Relaxed structures from a DFT study of interstitial H near the interface of Al2O3 on Si(001)

They can include metastable forms and reference structures, such as a clean host or a free molecule. Learned potentials proposed many of the starting structures, and made any amorphous part.

A periodic cell (Al54H5O93Si104, net moment 1 μB), relaxed in r2SCAN:
256
Lattice="10.8885 0 0 0 10.8885 0 0.0498 0.3116 31.9149" pbc="T T T"
O 1.456 4.243 0.04
O 4.042 7.097 0.111
Si 0.24 5.293 0.527
Si 5.111 5.921 0.531
Si 6.01 10.43 0.493
Si 8.374 2.58 0.55
Si 7.744 8.764 0.642
Si 10.704 0.44 0.68
Si 2.569 3.189 0.697
Si 3.046 8.257 0.715
Si 6.874 1.337 1.844
Si 1.389 6.962 1.809
Si 6.813 6.973 1.841
Si 9.572 4.164 1.881
Si 9.503 9.698 1.886
Si 1.439 1.55 1.961
Si 4.114 4.341 1.983
Si 4.317 9.68 2.002
Si 2.852 0.16 3.241
Si 5.527 2.842 3.156
Si 8.216 5.593 3.169
Si 0.046 8.317 3.178
Si 0.019 2.857 3.33
Si 2.719 5.663 3.313
Si 8.218 0.139 3.353
Si 5.552 8.271 3.377
Si 4.171 1.542 4.606
Si 6.87 4.218 4.553
Si 1.398 4.252 4.649
Si 9.572 6.961 4.57
Si 1.429 9.675 4.56
Si 9.579 1.5 4.693
Si 4.118 6.96 4.681
Si 6.894 9.644 4.713
Si 0.085 0.124 5.98
Si 5.507 0.164 5.998
Si 2.79 2.884 5.975
Si 8.21 2.893 5.991
Si 0.039 5.619 5.982
Si 5.507 5.563 5.96
Si 2.764 8.341 5.992
Si 8.262 8.288 6.023
Si 1.435 1.505 7.336
Si 4.153 4.23 7.345
Si 6.866 6.924 7.345
Si 6.87 1.522 7.369
Si 9.581 4.249 7.35
Si 1.416 6.971 7.356
Si 4.132 9.689 7.354
Si 9.623 9.664 7.365
Si 8.254 0.149 8.714
Si 2.778 0.152 8.719
Si 0.061 2.865 8.693
Si 5.504 2.885 8.719
Si 2.797 5.6 8.699
Si 8.231 5.593 8.725
Si 0.076 8.322 8.74
Si 5.507 8.311 8.695
Si 1.427 4.23 10.046
Si 4.147 1.51 10.059
Si 9.607 1.51 10.1
Si 6.884 4.23 10.085
Si 4.159 6.954 10.081
Si 9.588 6.968 10.084
Si 1.417 9.694 10.105
Si 6.883 9.665 10.062
Si 5.534 0.167 11.399
Si 2.77 2.852 11.404
Si 0.06 5.583 11.405
Si 5.567 5.62 11.445
Si 2.786 8.32 11.43
Si 0.061 0.153 11.504
Si 8.223 2.858 11.458
Si 8.24 8.327 11.462
Si 4.198 4.185 12.696
Si 4.179 9.701 12.735
Si 1.438 1.533 12.848
Si 6.885 1.47 12.837
Si 9.583 4.247 12.786
Si 1.396 6.954 12.763
Si 6.928 6.968 12.87
Si 9.55 9.691 12.881
Si 2.864 5.576 13.967
Si 2.866 0.147 14.141
Si 5.53 2.875 14.139
Si 5.552 8.423 14.125
Si 10.903 2.903 14.17
Si 8.304 5.577 14.248
Si 0.024 8.282 14.182
Si 8.192 0.157 14.325
Si 1.492 4.31 15.34
Si 4.172 6.974 15.279
Si 1.444 9.688 15.424
Si 6.881 4.176 15.544
Si 4.224 1.511 15.555
Si 9.58 1.583 15.66
Si 9.598 6.969 15.705
Si 6.789 9.668 15.743
H 1.424 1.514 15.957
Si 2.381 2.513 16.519
Si 5.681 5.844 16.634
Si 2.687 8.14 16.627
Si 0.518 5.852 16.758
Si 10.88 10.879 16.778
Si 5.629 0.421 17.104
Si 7.991 2.705 17.068
Si 7.934 8.058 17.071
O 1.579 7.041 17.205
O 6.826 6.846 17.304
H 9.953 9.899 17.389
O 6.986 1.373 17.541
H 4.87 5.281 17.732
O 3.592 8.747 17.812
O 2.132 2.369 18.148
O 0.397 5.052 18.183
O 8.303 3.343 18.497
O 8.398 8.654 18.493
O 5.198 0.36 18.737
Al 1.579 0.868 19.191
Al 1.013 3.64 19.211
O 1.358 10.052 19.183
Al 7.005 0.879 19.432
Al 3.741 8.244 19.453
O 8.763 0.587 19.61
O 0.313 2.054 19.634
O 2.471 4.664 19.568
O 5.437 7.618 19.59
Al 1.143 6.056 19.735
O 5.387 4.704 19.814
O 7.909 5.606 19.864
Al 6.247 6.149 20.02
O 2.23 7.491 19.986
Al 8.607 9.616 19.97
O 10.672 7.212 20.077
Al 7.634 3.771 20.154
O 6.567 2.3 20.317
Al 0.821 8.791 20.325
O 2.853 1.025 20.448
O 6.884 10.172 20.38
Al 4.414 11.078 20.409
Al 9.824 1.59 20.613
Al 3.876 4.421 20.555
O 0.248 4.685 20.553
Al 9.108 6.629 20.702
O 4.261 9.383 20.706
O 10.142 9.614 20.816
Al 6.011 8.685 20.997
O 8.062 8.097 21.118
O 9.067 3.121 21.167
O 4.101 3.018 21.599
O 6.086 6.623 21.774
O 5.19 0.729 21.918
O 10.617 0.926 22.023
Al 2.772 1.889 22.012
O 6.917 4.055 22.049
O 3.391 5.488 21.986
Al 5.824 2.497 22.058
Al 10.428 4.418 22.134
O 1.374 9.221 22.082
O 9.076 5.683 22.232
O 1.498 3.113 22.347
Al 10.636 10.032 22.511
Al 4.636 6.456 22.743
O 6.194 9.127 22.757
O 7.346 1.66 22.895
Al 8.209 8.437 22.908
Al 6.65 10.92 22.891
Al 8.311 3.107 22.973
Al 2.163 4.631 22.962
O 0.711 5.594 23.044
Al 7.215 5.57 23.096
O 9.997 8.3 23.185
O 8.339 10.213 23.247
O 2.163 0.893 23.315
O 3.967 7.95 23.259
O 10.056 3.158 23.449
Al 2.418 8.768 23.388
Al 0.411 1.797 23.506
Al 10.9 6.978 23.941
O 5.281 2.731 23.953
O 5.476 5.565 23.976
O 7.648 7.138 23.965
O 10.736 10.826 24.232
O 7.938 4.339 24.309
Al 4.973 9.172 24.274
O 2.983 4.12 24.414
O 5.728 10.826 24.497
O 1.459 7.84 24.559
Al 4.742 4.202 24.701
O 3.195 9.76 24.702
Al 9.121 10.49 24.832
Al 2.15 0.444 25.074
Al 5.075 1.424 25.08
O 1.038 2.052 25.287
O 10.246 6.147 25.351
Al 8.862 5.054 25.59
O 5.701 8.286 25.647
O 3.446 1.574 25.692
Al 7.391 7.676 25.653
O 8.544 9.05 25.694
Al 2.31 3.158 25.846
O 8.556 0.617 26.182
Al 1.992 8.437 26.184
O 7.716 6.091 26.447
O 1.433 10.22 26.423
O 4.487 4.344 26.478
O 1.845 4.911 26.539
O 5.875 2.023 26.555
O 9.866 4.218 26.809
O 3.462 7.437 26.754
Al 0.276 5.739 26.907
Al 3.384 5.702 27.056
Al 7.352 1.374 27.175
O 0.792 7.517 27.169
Al 5.177 8.109 27.417
Al 8.226 9.752 27.36
O 2.731 2.891 27.729
Al 4.726 2.866 27.673
O 7.251 8.285 27.674
Al 0.41 10.86 27.735
Al 9.67 2.975 27.996
O 9.937 9.722 27.951
O 7.959 2.646 28.182
Al 7.614 6.586 28.173
O 7.049 10.887 28.21
O 10.617 1.517 28.333
O 5.652 6.543 28.263
O 4.68 9.424 28.384
O 9.435 6.887 28.533
Al 10.642 8.13 28.476
O 0.515 5.225 28.675
O 4.432 1.353 28.77
O 3.314 5.278 28.84
Al 2.702 1.54 28.943
Al 1.905 4.192 28.871
O 1.8 10.937 28.924
O 5.599 3.777 28.953
Al 5.454 10.753 29.12
O 7.96 5.222 29.296
Al 4.998 5.401 29.415
Al 7.28 3.636 29.535
Al 9.814 5.408 29.619
O 9.908 3.513 29.683
O 1.648 2.691 29.892
O 0.573 8.579 29.876
Al 10.853 2.072 30.18
Al 1.409 9.939 30.37
O 5.711 10.919 30.839
O 0.401 0.427 31.03
O 5.525 5.555 31.032
O 7.54 3.162 31.158
O 10.299 6.011 31.168
H 8.215 8.699 31.172
H 3.432 2.878 31.529
O 2.629 9.616 31.498
O 9.794 1.986 31.884

A periodic cell (Al54H5O93Si104, charge -1), relaxed in r2SCAN:
256
Lattice="10.8885 0 0 0 10.8885 0 0.0498 0.3116 31.9149" pbc="T T T"
O 1.439 4.221 0.052
O 4.034 7.084 0.109
Si 8.37 2.571 0.547
Si 0.232 5.281 0.534
Si 5.106 5.91 0.531
Si 6.005 10.415 0.496
Si 7.737 8.749 0.645
Si 10.701 0.436 0.676
Si 2.558 3.171 0.703
Si 3.04 8.244 0.717
Si 6.87 1.325 1.841
Si 1.383 6.949 1.81
Si 6.805 6.96 1.846
Si 9.562 4.152 1.885
Si 9.5 9.688 1.879
Si 1.431 1.535 1.969
Si 4.108 4.327 1.98
Si 4.312 9.665 2.006
Si 2.843 0.141 3.245
Si 5.519 2.827 3.156
Si 8.204 5.578 3.175
Si 0.037 8.303 3.178
Si 8.212 0.125 3.35
Si 0.008 2.843 3.334
Si 2.713 5.647 3.313
Si 5.544 8.256 3.382
Si 4.162 1.526 4.607
Si 6.858 4.201 4.557
Si 9.563 6.947 4.572
Si 1.419 9.658 4.564
Si 9.569 1.483 4.696
Si 1.391 4.237 4.652
Si 4.109 6.942 4.684
Si 6.889 9.63 4.714
Si 0.073 0.106 5.983
Si 5.499 0.147 6
Si 2.781 2.866 5.978
Si 8.199 2.875 5.994
Si 5.494 5.544 5.965
Si 0.03 5.602 5.984
Si 2.753 8.322 5.995
Si 8.253 8.271 6.027
Si 1.423 1.486 7.338
Si 6.855 6.906 7.347
Si 6.859 1.505 7.374
Si 4.143 4.209 7.352
Si 9.57 4.231 7.352
Si 1.407 6.951 7.36
Si 9.612 9.646 7.372
Si 4.122 9.671 7.355
Si 2.767 0.134 8.72
Si 8.24 0.13 8.72
Si 0.047 2.845 8.697
Si 5.496 2.867 8.73
Si 2.785 5.578 8.706
Si 8.218 5.574 8.726
Si 0.067 8.301 8.745
Si 5.493 8.289 8.697
Si 4.132 1.492 10.064
Si 9.589 1.493 10.108
Si 1.413 4.207 10.052
Si 6.878 4.213 10.096
Si 4.151 6.928 10.085
Si 9.576 6.945 10.085
Si 6.864 9.647 10.066
Si 1.413 9.671 10.109
Si 5.513 0.146 11.405
Si 2.762 2.836 11.414
Si 0.041 5.558 11.411
Si 2.784 8.297 11.436
Si 0.052 0.134 11.498
Si 8.218 2.847 11.481
Si 5.551 5.592 11.456
Si 8.221 8.301 11.457
Si 4.183 4.165 12.72
Si 1.425 1.509 12.845
Si 6.842 1.47 12.841
Si 9.592 4.223 12.821
Si 1.395 6.917 12.758
Si 4.165 9.682 12.751
Si 6.917 6.942 12.874
Si 9.534 9.669 12.863
Si 2.827 5.533 13.995
Si 2.853 0.144 14.148
Si 10.894 8.24 14.147
Si 5.543 8.396 14.133
Si 5.463 2.822 14.187
Si 0.066 2.902 14.198
Si 8.165 0.147 14.282
Si 8.277 5.544 14.267
Si 4.163 6.937 15.28
Si 1.624 4.161 15.438
Si 1.431 9.64 15.361
Si 4.064 1.546 15.634
Si 9.538 1.596 15.583
Si 6.813 4.169 15.57
Si 9.627 6.925 15.691
Si 6.787 9.675 15.723
Si 2.686 8.126 16.61
Si 10.91 10.942 16.647
Si 0.575 5.788 16.723
Si 5.692 5.883 16.689
Si 7.963 2.703 17.049
Si 3.17 3.215 16.988
Si 7.994 8.094 17.032
Si 5.589 0.43 17.072
O 1.585 7.025 17.191
O 6.882 6.898 17.265
H 0.946 0.947 17.386
O 6.973 1.363 17.518
H 10.125 10.12 17.578
O 3.596 8.741 17.789
H 4.945 5.453 17.873
O 2.204 2.473 18.209
O 0.424 5.058 18.191
O 8.286 3.328 18.485
O 8.462 8.707 18.451
O 5.21 0.351 18.733
Al 1.641 0.904 19.15
Al 1.056 3.642 19.206
O 1.442 10.077 19.225
Al 7.011 0.88 19.399
Al 3.743 8.264 19.437
O 8.773 0.6 19.598
O 0.342 2.054 19.629
O 2.487 4.714 19.617
O 5.445 7.621 19.588
Al 1.151 6.069 19.718
O 5.437 4.682 19.858
O 7.925 5.609 19.852
Al 8.634 9.634 19.95
Al 6.264 6.155 20.006
O 2.243 7.504 19.987
Al 7.622 3.769 20.136
O 10.689 7.228 20.077
O 6.575 2.284 20.321
Al 0.858 8.815 20.315
O 6.906 10.176 20.372
Al 4.434 11.084 20.4
O 2.89 1.044 20.451
Al 9.847 1.598 20.592
Al 3.902 4.428 20.565
O 0.255 4.692 20.55
Al 9.128 6.632 20.682
O 4.281 9.388 20.702
O 10.165 9.632 20.808
Al 6.026 8.698 20.978
O 8.083 8.103 21.097
O 9.072 3.123 21.157
O 4.119 3.03 21.619
O 6.114 6.62 21.771
O 5.203 0.727 21.925
O 10.613 0.939 22.03
Al 2.796 1.888 22.007
O 3.419 5.494 22.005
Al 5.84 2.494 22.054
O 6.933 4.049 22.054
Al 10.431 4.429 22.118
O 1.389 9.224 22.091
O 9.085 5.695 22.224
O 1.519 3.11 22.358
Al 10.657 10.042 22.502
Al 4.665 6.465 22.741
O 6.212 9.125 22.748
O 7.358 1.66 22.907
Al 8.224 8.438 22.886
Al 6.665 10.92 22.884
Al 8.326 3.106 22.958
Al 2.178 4.637 22.955
O 0.722 5.594 23.042
Al 7.236 5.572 23.081
O 10.01 8.305 23.181
O 2.176 0.892 23.31
O 3.986 7.955 23.261
O 8.35 10.21 23.253
O 10.07 3.174 23.44
Al 2.432 8.761 23.386
Al 0.431 1.82 23.485
Al 10.911 6.981 23.929
O 5.292 2.735 23.96
O 5.498 5.575 23.982
O 7.668 7.143 23.955
O 10.761 10.816 24.236
O 7.955 4.343 24.303
Al 4.988 9.173 24.267
O 2.99 4.137 24.423
O 5.737 10.823 24.494
O 1.473 7.83 24.557
Al 4.756 4.21 24.692
O 3.197 9.749 24.715
Al 9.144 10.478 24.828
Al 2.141 0.439 25.061
Al 5.079 1.421 25.072
O 1.042 2.058 25.28
O 10.264 6.151 25.348
Al 8.878 5.058 25.58
Al 7.409 7.676 25.637
O 5.72 8.289 25.644
O 3.448 1.566 25.678
O 8.567 9.041 25.702
Al 2.327 3.147 25.833
O 8.567 0.602 26.184
Al 2.012 8.444 26.173
O 7.735 6.099 26.443
O 1.44 10.223 26.427
O 4.509 4.345 26.475
O 5.879 2.01 26.554
O 1.858 4.898 26.572
O 3.479 7.437 26.748
O 9.878 4.223 26.806
Al 0.287 5.747 26.904
Al 3.409 5.704 27.05
Al 7.361 1.368 27.168
O 0.81 7.523 27.168
Al 5.197 8.112 27.412
Al 8.238 9.753 27.359
O 2.756 2.881 27.715
Al 4.739 2.865 27.669
O 7.257 8.292 27.683
Al 0.419 10.862 27.735
Al 9.678 2.977 27.987
O 9.947 9.725 27.959
O 7.967 2.648 28.168
Al 7.625 6.591 28.167
O 7.061 10.889 28.214
O 10.624 1.52 28.327
O 5.663 6.542 28.258
O 4.689 9.424 28.378
O 9.444 6.894 28.534
Al 10.657 8.133 28.473
O 0.517 5.235 28.676
O 4.445 1.354 28.776
Al 1.913 4.197 28.819
O 3.328 5.277 28.832
Al 2.715 1.543 28.94
O 5.612 3.776 28.949
O 1.81 10.942 28.927
Al 5.464 10.751 29.119
O 7.968 5.225 29.29
Al 5.009 5.398 29.41
Al 7.295 3.636 29.526
Al 9.821 5.411 29.616
O 9.909 3.514 29.676
O 1.652 2.705 29.866
O 0.583 8.58 29.877
Al 10.863 2.08 30.173
Al 1.416 9.942 30.37
O 5.711 10.905 30.84
O 0.411 0.434 31.026
O 5.529 5.552 31.03
O 7.542 3.157 31.15
O 10.295 6.004 31.173
H 8.202 8.681 31.173
H 3.413 2.85 31.534
O 2.629 9.61 31.503
O 9.792 1.983 31.878

A periodic cell (Al54H5O93Si104, charge +1), relaxed in r2SCAN:
256
Lattice="10.8885 0 0 0 10.8885 0 0.0498 0.3116 31.9149" pbc="T T T"
O 1.45 4.234 0.025
O 4.027 7.082 0.107
Si 8.363 2.568 0.546
Si 0.235 5.284 0.52
Si 5.099 5.91 0.529
Si 5.994 10.42 0.487
Si 7.725 8.751 0.632
Si 10.687 0.424 0.677
Si 2.558 3.177 0.689
Si 3.035 8.245 0.71
Si 6.856 1.327 1.835
Si 1.375 6.951 1.801
Si 6.796 6.963 1.836
Si 9.56 4.154 1.868
Si 9.482 9.682 1.876
Si 1.422 1.538 1.951
Si 4.097 4.331 1.978
Si 4.303 9.67 1.996
Si 5.505 2.827 3.145
Si 2.832 0.145 3.228
Si 8.198 5.578 3.155
Si 0.023 8.301 3.166
Si 8.195 0.124 3.34
Si 10.888 2.843 3.317
Si 2.698 5.649 3.305
Si 5.533 8.258 3.368
Si 6.847 4.205 4.536
Si 1.405 9.662 4.543
Si 4.146 1.528 4.593
Si 1.374 4.237 4.637
Si 9.548 6.945 4.556
Si 9.554 1.487 4.674
Si 4.095 6.948 4.667
Si 6.871 9.632 4.702
Si 5.481 5.548 5.94
Si 0.057 0.11 5.957
Si 5.479 0.147 5.982
Si 2.762 2.866 5.961
Si 8.182 2.877 5.971
Si 0.011 5.601 5.965
Si 2.736 8.325 5.973
Si 8.235 8.271 6.007
Si 1.401 1.487 7.317
Si 6.839 1.508 7.347
Si 4.125 4.217 7.322
Si 9.548 4.232 7.33
Si 6.835 6.909 7.326
Si 1.387 6.954 7.334
Si 4.1 9.672 7.334
Si 9.594 9.653 7.339
Si 2.74 0.13 8.695
Si 8.22 0.131 8.686
Si 0.023 2.846 8.671
Si 5.471 2.871 8.695
Si 2.766 5.582 8.676
Si 8.196 5.575 8.703
Si 0.043 8.308 8.709
Si 5.471 8.292 8.674
Si 4.104 1.497 10.023
Si 1.39 4.213 10.017
Si 9.551 6.961 10.047
Si 6.846 9.65 10.033
Si 9.563 1.492 10.075
Si 6.844 4.216 10.065
Si 4.126 6.932 10.062
Si 1.384 9.665 10.083
Si 5.49 0.158 11.355
Si 2.733 2.835 11.374
Si 8.178 2.841 11.435
Si 0.027 5.583 11.361
Si 5.527 5.599 11.434
Si 2.75 8.29 11.413
Si 8.192 8.3 11.429
Si 10.902 0.123 11.465
Si 4.151 4.161 12.681
Si 9.537 4.266 12.729
Si 4.159 9.679 12.694
Si 1.391 1.504 12.798
Si 6.811 1.464 12.804
Si 1.367 6.914 12.751
Si 9.502 9.662 12.838
Si 6.888 6.95 12.855
Si 2.825 5.529 13.98
Si 5.46 2.857 14.142
Si 10.85 2.905 14.076
Si 10.849 8.229 14.136
Si 5.511 8.408 14.108
Si 2.814 10.99 14.081
Si 8.257 5.552 14.233
Si 8.101 11.005 14.246
Si 1.424 4.248 15.349
Si 4.135 6.96 15.27
Si 1.417 9.596 15.354
Si 4.157 1.439 15.549
Si 9.409 1.652 15.495
Si 6.808 4.183 15.548
Si 9.573 6.931 15.686
Si 6.747 9.66 15.728
H 1.292 1.416 16.136
Si 0.154 0.327 16.406
Si 2.413 2.528 16.595
Si 2.662 8.107 16.643
Si 5.67 5.892 16.654
Si 0.482 5.815 16.776
Si 7.959 8.087 17.035
Si 5.595 0.399 17.128
Si 7.921 2.721 17.064
O 1.552 7.005 17.201
O 6.843 6.886 17.292
O 6.956 1.364 17.532
H 4.872 5.347 17.77
O 3.589 8.714 17.802
H 0.085 0.304 17.879
O 2.172 2.323 18.191
O 0.395 5.016 18.197
O 8.526 8.756 18.386
O 8.298 3.341 18.479
O 5.168 0.364 18.749
Al 1.629 0.851 19.32
Al 1 3.644 19.277
O 1.481 10.038 19.25
Al 7.024 0.875 19.44
Al 3.757 8.252 19.461
O 8.785 0.6 19.606
O 2.474 4.645 19.587
O 5.456 7.619 19.58
O 0.34 2.041 19.663
O 5.387 4.712 19.813
Al 1.162 6.06 19.757
O 7.924 5.604 19.864
Al 8.647 9.617 19.944
Al 6.259 6.147 20.034
O 2.259 7.476 19.996
O 10.695 7.218 20.081
Al 7.656 3.769 20.166
O 6.583 2.3 20.315
O 6.907 10.145 20.312
Al 0.863 8.789 20.356
Al 4.437 11.078 20.45
O 2.897 1.052 20.527
Al 9.835 1.582 20.639
Al 3.888 4.428 20.58
O 0.239 4.706 20.57
Al 9.138 6.611 20.715
O 4.287 9.38 20.717
O 10.179 9.633 20.802
Al 6.038 8.684 20.99
O 8.098 8.098 21.089
O 9.087 3.116 21.167
O 4.137 3.036 21.631
O 6.104 6.639 21.775
O 5.248 0.725 21.929
O 10.644 0.926 22.038
O 6.941 4.059 22.047
O 3.406 5.508 21.994
Al 2.796 1.938 22.07
Al 5.856 2.5 22.076
O 1.392 9.221 22.106
Al 10.469 4.422 22.172
O 9.096 5.673 22.242
O 1.512 3.159 22.335
Al 10.645 10.03 22.522
O 6.236 9.136 22.747
Al 4.658 6.467 22.754
O 7.382 1.667 22.902
Al 8.219 8.44 22.899
Al 6.686 10.929 22.921
Al 8.338 3.116 22.982
Al 2.186 4.659 22.985
O 0.732 5.616 23.062
Al 7.235 5.57 23.108
O 10.011 8.3 23.177
O 8.376 10.218 23.24
O 2.172 0.929 23.346
O 3.992 7.961 23.268
Al 2.442 8.778 23.411
Al 0.414 1.775 23.549
O 10.08 3.153 23.462
O 5.31 2.724 23.965
O 5.496 5.556 23.973
Al 10.915 6.996 23.964
O 7.663 7.142 23.961
O 10.747 10.833 24.243
O 7.959 4.34 24.312
Al 4.994 9.182 24.282
O 3.005 4.105 24.414
O 5.766 10.828 24.512
O 1.476 7.857 24.58
Al 4.763 4.196 24.712
O 3.232 9.792 24.688
Al 9.134 10.491 24.842
Al 2.183 0.451 25.101
Al 5.099 1.422 25.099
O 1.052 2.05 25.32
O 10.254 6.155 25.361
Al 8.875 5.056 25.601
O 5.713 8.281 25.645
O 3.471 1.585 25.714
Al 7.403 7.674 25.656
O 8.552 9.05 25.692
Al 2.321 3.17 25.866
O 8.568 0.618 26.186
Al 1.997 8.426 26.218
O 7.718 6.086 26.445
O 1.456 10.214 26.429
O 4.489 4.339 26.485
O 1.853 4.923 26.518
O 5.894 2.027 26.567
O 9.879 4.216 26.814
O 3.472 7.434 26.76
Al 0.286 5.732 26.918
Al 3.385 5.699 27.067
Al 7.367 1.371 27.185
O 0.8 7.51 27.188
Al 5.186 8.104 27.417
Al 8.233 9.748 27.365
O 2.727 2.9 27.747
Al 4.728 2.859 27.679
O 7.26 8.279 27.671
Al 0.418 10.856 27.736
O 9.946 9.715 27.949
Al 9.683 2.972 28
O 7.972 2.645 28.186
Al 7.617 6.578 28.173
O 7.057 10.881 28.213
O 10.623 1.511 28.336
O 5.658 6.539 28.265
O 4.684 9.423 28.372
O 9.442 6.872 28.525
Al 10.642 8.123 28.488
O 0.527 5.212 28.681
O 4.431 1.348 28.766
Al 2.703 1.533 28.95
Al 1.913 4.184 28.918
O 3.317 5.277 28.851
O 1.802 10.928 28.929
O 5.601 3.772 28.955
Al 5.455 10.748 29.115
O 7.963 5.217 29.298
Al 5.004 5.396 29.418
Al 7.282 3.631 29.533
Al 9.816 5.398 29.618
O 9.915 3.506 29.689
O 1.65 2.672 29.913
O 0.565 8.568 29.891
Al 10.849 2.059 30.183
Al 1.403 9.931 30.373
O 5.699 10.912 30.834
O 0.388 0.413 31.03
O 5.527 5.545 31.036
O 7.531 3.15 31.155
O 10.294 6.01 31.165
H 8.193 8.683 31.162
H 3.434 2.864 31.534
O 2.625 9.611 31.498
O 9.779 1.971 31.883
